First-principles data

Y4SeO2 (R-3m), +0.5% equibiaxial strain in (11-20) by DFT-HSE06 => computed Eg 0.00 eV